Computed values

* the gas-phase reaction BH2N(CH3)2 → BN(CH3)2 + H2: PBE0-D3(BJ) (remark: the same calculation in ωB97M-V missed its lab check on main-group barriers) ΔH‡ at 298 K for one step 373.2 kJ/mol, entropy change on activation at 298 K and 1 bar, one step 11 J/(mol K)
* wurtzite AlN, Si-vacancy pair (Si_{Al}–V_{Al}), most stable configuration of each charge state: DD-r²SCAN (remark: not checked against measurements) trap level Et − Ev (1-/2-) 3.06 eV, shift per unit pressure of the (-1/-2) defect level measured from the valence band edge, ET − EV 5 meV/GPa, ∂(E_CBM − ε(-1/-2))/∂P 39 meV/GPa
* gaseous MnOF2, name: difluorooxomanganese: B2GP-PLYP-D3(BJ)//ωB97X-D3(BJ) (remark: not checked against measurements; the double hybrid and the other functionals disagree; spin-contaminated) vertical EA 2.88 eV
* AlH(CH3) adsorbed on Al/Ni-terminated NiAl(110): optB88-vdW//rev-vdW-DF2 (remark: the same calculation in rev-vdW-DF2 missed its lab check) E_form (ref. Al(s), CH4(g)) -0.54 eV
* a C vacancy near the interface of SiO2 on the polar faces of 4H-SiC, 1.3 Å into the 4H-SiC from interface 1, the Si face, (0001), of 4H-SiC against SiO2, at a site bonded to 4 Si, Fermi level at the VBM of 4H-SiC, against graphite: r2SCAN (remark: one site in one model; not checked against measurements) formation energy, charge state -1 6.98 eV, formation energy, charge state -2 9.32 eV
* aqueous conversion of [Ni(C2H3O2)(OH)(H2O)4] (octahedral, triplet, ligand bound by 1 carboxyl O) to [Ni(C2H3O2)(OH)(H2O)3] (octahedral, triplet, ligand bound by 2 carboxyl O), balanced by liquid water; ligand, in any protonation state: acetate: ωB97M-V/SMD//B3LYP-D4 with 12 explicit outer waters and a learned potential's vibrations (remark: not checked against measurements; unsure by about 10 kJ/mol) standard free energy change ΔG° at 25 °C 21.0 kJ/mol
* bare Si(100), with buckled dimers (p(2×2)), C atom (bonded to 3 H and N; one of 10 alike) of intact adsorbed Ta(NMe2)5, coverage 0.85 per nm²: r²SCAN ΔSCF on r²SCAN+rVV10 geometries (remark: its lab check passed, but had no case like this; partly dissociated, with a bond stretched by over 18%; at best metastable, as a reacted form is lower) carbon 1s ionisation energy referred to the adsorbate-free surface's vacuum level after calibration against a single measured line 291.84 eV
* [Co(C2H3N4)(H2O)5]⁺ in aqueous solution, octahedral, quartet, ligand bound by 1 ring N; ligand, in any protonation state: 3-amino-1,2,4-triazole: ωB97M-V/SMD//B3LYP-D4 with no outer waters Wiberg bond order between cobalt and the coordinated ring nitrogen 0.25, lowest Co–OH2 Wiberg bond index 0.14, maximum Co–OH₂ Wiberg bond index 0.16
* slab of Pca2_1 ZrO2(111) in contact on both sides with the (111) surface of short-circuited iridium electrodes, 6 cation planes thick, fcc Ir strained to fit the film, abrupt single-domain model, polarization counted from cubic fluorite, planes counted from the interface that the polarization points away from: r²SCAN+rVV10 (remark: not checked against measurements) mean Bader charge per cation in cation plane 1 2.61 e, mean Bader charge per cation in cation plane 2 2.68 e, mean Bader charge per cation in cation plane 3 2.68 e, mean Bader charge per cation in cation plane 4 2.68 e, mean Bader charge per cation in cation plane 5 2.68 e, mean Bader charge per cation in cation plane 6 2.55 e
* Ru [P6_3/mmc, no. 194], sheared along [0001] on (10-10), cell otherwise free to relax: RPBE true (Cauchy) shear stress when sheared by 1.4% 2.50 GPa, true (Cauchy) shear stress when sheared by 3.5% 6.17 GPa, true (Cauchy) shear stress when sheared by 7% 11.8 GPa, true (Cauchy) shear stress when sheared by 10.5% 15.5 GPa, true (Cauchy) shear stress when sheared by 12.2% 16.5 GPa, true (Cauchy) shear stress when sheared by 13.4% 16.9 GPa
* amorphous oxide with a metal composition of In:Ga:Zn = 1:4:1, O atom (bonded to 3 Ga; 2.77 Å from the defect) at an O vacancy holding one H (charge +1; as H on metal; the missing O was bonded to 1 In and 2 Ga; nearest metals Ga at 1.9 Å, In at 2.5 Å, Ga at 2.9 Å, Ga at 2.9 Å and Ga at 3.3 Å): HSE06 on r²SCAN geometries (remark: such values missed their lab check; a learned potential made the glass) ¹⁷O QCC (C_Q) 5.65 MHz
* layered hexagonal (held flat) GaN with Mg on 8.33% of the cation sites and O on 8.33% of the anion sites, stress-free, one quasi-random Ga44Mg4N44O4 cell: r²SCAN+rVV10 (remark: not checked against measurements) lattice constant a 3.322 Å, c lattice parameter 4.645 Å
* 3C-SiC [F-43m, no. 216], Bi incorporated on the C sublattice (Bi_{C}), charge state +1: r²SCAN + T-matrix (remark: not checked against measurements; the defect's scattering is probably a little low; a weak resonance can come from the cell's size) ν_res for phonon scattering 3.1 THz
* N on O's site in amorphous In-Ga-Zn oxide (In:Ga:Zn = 1:3:2), at an O site originally bonded to Ga at 1.89 Å, Zn at 1.99 Å, Zn at 1.99 Å, Zn at 2.00 Å: HISS (remark: a learned potential made the glass; not checked against measurements, and a related check on crystals missed; a single hole may be bound too weakly; one site in one model) effective correlation energy U -0.45 eV
* Nd-doped anatase TiO2 with 2 Nd substituting for Ti and 1 oxygen vacancy per 8 formula units, most stable configuration found, fully relaxed cell, P1 symmetry, ideal anatase axes with a ≤ b: r²SCAN+rVV10 (remark: this method missed its lab check; the anatase cell is probably only metastable; the anatase cell is partly reconstructed) a-axis soft-mode frequency 220 cm^-1, b-axis soft-mode frequency 63 cm^-1, soft-mode wavenumber along c 587 cm^-1, proportion of the ionic dielectric response along a arising from the soft phonon 0.14, b-axis soft-mode contribution normalized to the b-axis ionic dielectric constant 0.11, soft-mode fraction of the ionic dielectric constant along c 0.14
* amorphous Ga-Zn oxide (Ga:Zn = 1:2), O atom (neighbours Ga at 1.87 Å (which has 4 O), Ga at 1.87 Å (4 O), Ga at 1.91 Å (3 O); 3.04 Å from the defect) at an O vacancy holding one H (charge 0; as H on metal; the missing O was bonded to 1 Ga and 3 Zn; nearest metals Ga at 2.0 Å, Zn at 2.0 Å, Zn at 2.3 Å, Zn at 2.6 Å and Ga at 3.5 Å): LAK on r²SCAN geometries (remark: not checked against measurements; a learned potential made the glass; this form is never the stable one in HSE06) isotropic ¹⁷O hyperfine constant a_iso -89.0 MHz, ¹⁷O hyperfine tensor eigenvalue closest to zero -80.0 MHz, intermediate-magnitude ¹⁷O A-tensor principal component -80.0 MHz, largest-magnitude principal value of the ¹⁷O hyperfine tensor -107 MHz
* Hf0.5Zr0.5O2:Zn (Pca2₁, 3.12% cation-site substitution, 1.56% of O sites vacant for charge balance), (001) layer strained biaxially by -2%, random alloy modelled by a single Zr16Hf15ZnO63 SQS, no domain walls, long axis as 1 and polarization direction as 3, fluorite taken as the nonpolar reference: PBEsol (remark: not checked against measurements) out-of-plane d33,f of a substrate-clamped film -1.85 pm/V
* amorphous SiO2 with 4.1 OH per nm², surface O atom (bonded to Si, and to Si of the adsorbate; 0.4 Å below the adsorbate-free surface's top heavy atom) beside the adsorbed product of the step O-SiH(NMe2)2* + H2O → O-SiH(NMe2)(OH)* + HNMe2 (earlier: SiH(NMe2)3 binds at O-H and loses NMe2 as HNMe2), coverage 0.69 per nm²: r²SCAN on r²SCAN+rVV10 geometries (remark: one small patch, and a learned potential made the glass; the surface is metastable, as it has a lower form; the product may have lower forms) atoms-in-molecules (AIM) charge on O in the ground state -1.62 e, final-state partial charge on O from Bader analysis, including the charge of the core hole -0.91 e
* clean Cu(110), reaction BuSH → SH* + C4H9* (BuSH = butanethiol), slab cell with a surface area of 1.08 nm²: RPBE//r²SCAN+rVV10 (remark: r2SCAN+rVV10 missed its lab check on barriers) Ea from the adsorbed state 1.16 eV, apparent barrier (transition state vs. separated reactants) 1.21 eV
* unsupported 8-cation-layer Hf0.5Zr0.5O2 (111) slab cleaved from the monoclinic P21/c phase, alternating Hf/Zr layers, coverage of 4 H2O per 49 Å² surface cell on each side: r²SCAN+rVV10 (remark: not checked against measurements; sensitive to the arrangement of H) average cation Bader charge in cation layer 7 (counted from the surface with the higher vacuum level) 2.66 e, average cation Bader charge in cation layer 8 (counted from the surface with the higher vacuum level) 2.67 e
* amorphous oxide with a metal composition of In:Ga:Zn = 1:3:6, O atom (neighbours Ga at 1.83 Å (which has 4 O), Zn at 1.93 Å (4 O), Zn at 2.01 Å (5 O), Ga at 2.28 Å (5 O); 2.53 Å from the defect) at interstitial H (charge 0; as H on metal; nearest metals Zn at 1.8 Å, Zn at 1.8 Å, Ga at 2.9 Å, Ga at 2.9 Å and Zn at 3.2 Å): HSE06 on r²SCAN geometries (remark: a learned potential made the glass; the structure isn't a minimum in HSE06; this form is never the stable one in HSE06) s-projected atomic spin population (PAW sphere) 0.004 electrons, p contribution to the atom's net spin in its projector augmented-wave (PAW) sphere 0.074 electrons
* a-InGaZnO4 (cooling rate 270 K/ps), H atom (of a hydroxyl; nearest O at 0.978 and 1.89 Å; its O has In at 2.15 Å (which has 5 O), In at 2.18 Å (6 O), In at 2.43 Å (7 O)) at interstitial H (charge +1; as a hydroxyl; nearest metals In at 2.6 Å, In at 2.7 Å, In at 2.8 Å, Ga at 2.8 Å and Zn at 2.9 Å): HSE06 on r²SCAN geometries (remark: such values missed their lab check, which had only other elements; a learned potential made the glass; includes a lasting rearrangement of the glass) C_Q(²H) 0.257 MHz, asymmetry parameter of the nuclear quadrupole interaction 0.04
* beta-Ga2O3 [C2/m, no. 12], Nb incorporated on the Ga sublattice (Nb_{Ga}), octahedrally coordinated Ga site, q = +2, defect density 1e20 cm⁻³, without phonon-carrier scattering: PBEsol (partly with r²SCAN force constants) + T-matrix and Boltzmann transport (remark: the same calculation in r2SCAN missed its lab check on dopants that give free carriers; the defect's scattering is probably a little low) mean defect scattering rate of 1.5 THz phonons 5.0 ns⁻¹, mean defect scattering rate of 2 THz phonons 34 ns⁻¹, mean defect scattering rate of 3 THz phonons 130 ns⁻¹, mean defect scattering rate of 4 THz phonons 88 ns⁻¹, mean defect scattering rate of 6 THz phonons 79 ns⁻¹
* perovskite SrHfO3 with 2 substitutional Ga_Hf and 1 V_O in 8 formula units, lowest arrangement found, stress-free, space group Amm2, pseudocubic axes a ≤ b ≤ c, single domain at 0 K and fixed strain: LDA (remark: the same calculation in r2SCAN+rVV10 missed its lab check; its symmetry isn't settled) mean static relative permittivity 29.8, εs along a 30.4, static permittivity εb 30.4, static dielectric constant along c 28.5
* [Cu(NH3)4]⁺ in aqueous solution, singlet with a tetrahedral ligand arrangement: B3LYP-D4/C-PCM with no outer waters copper–ammonia bond length 2.145 Å
* gas-phase ion-pair formation e⁻ + InMe(PH3) → InMe⁻ + PH3⁺ + e⁻: CCSD(T)//ωB97X-D3(BJ) (remark: not checked against measurements) 0 K thermochemical limit for the reaction 9.78 eV
* alpha-GaN, As-B pair (As_{N}–B_{Ga}), most stable configuration of each charge state: DD-r²SCAN (remark: not checked against measurements) trap level Et − Ev (2+/1+) 0.56 eV, shift per unit pressure of the (+2/+1) defect level measured from the valence band edge, ET − EV -18 meV/GPa, ∂(E_CBM − ε(+2/+1))/∂P 56 meV/GPa
* anatase-phase TiO2 with 2 Ti replaced by Al and 2 O replaced by F in a cell of 8 formula units, stress-free, lowest-energy arrangement identified: HSE06 on r²SCAN+rVV10 geometries (remark: the same calculation in r2SCAN+rVV10 missed its lab check; these methods wrongly put other TiO2 phases below rutile) ΔE vs. rutile -23.1 meV per formula unit
* isolated C⁰–Ti⁰ atom pair, lowest state found, referenced to the free atoms: scalar-relativistic PBE0 (remark: not checked against measurements) two-body interaction energy at 0.1 Å separation 9692.3 eV, two-body interaction energy at 0.125 Å separation 6802.9 eV, two-body interaction energy at 0.15 Å separation 5014.7 eV, two-body interaction energy at 0.2 Å separation 2952.0 eV, two-body interaction energy at 0.25 Å separation 1849.7 eV, two-body interaction energy at 0.3 Å separation 1219.1 eV
* Cu3Al [Pmmn, no. 59], chemical (antisite) disorder, direction-averaged, atomic motion neglected, long-range order 0.75, ordered limit 1, random limit 0: LDA + Kubo-Greenwood on PBEsol geometries (remark: not checked against measurements) residual electrical resistivity 11.4 uOhm cm
* ZrO2 in the polar orthorhombic Pca2_1 structure with Al replacing 6.25% of the cations and O vacancies on 1.56% (compensating) and 3.12% (uncompensated) of the O sites, σ = 0, Zr30Al2O61 SQS (one configuration), lowest path found for P reversal of 32 f.u., no constraint on the path: HSE06 on r²SCAN+rVV10 geometries (remark: the saddle is unconfirmed) computed band gap (at the transition state) 2.33 eV
* polar orthorhombic (Pca21) HfO2 with Si on 3.12% of the cation sites, stress-free, one quasi-random Hf31SiO64 cell: r2SCAN εr^S (static, mean) 22.8, static dielectric tensor component ε11 at fixed strain, with 1 along the long axis a 19.5, b-axis static k value at fixed strain 25.6, εc at fixed strain (static, polar axis) 23.4